Crystal  System  Functional  Minimum Ru–Ru bond length [Å]  Longest Ru–Ru bond length [Å]  r(Ru_surf–O_ads) [Å]  r(Ru_surf–C_ads) [Å]
Ru(0001), with a quarter layer of O in hcp hollows (2×2)  surface Ru atom (bonded to 9 Ru, and to O and C of the adsorbate; 1.2 Å below the adsorbate-free surface's top heavy atom; one of 3 alike) beside intact adsorbed tricarbonyl(1,3-cyclohexadiene)ruthenium, coverage 0.99 per nm²  r2SCAN+rVV10  2.55  2.75  2.15  2.16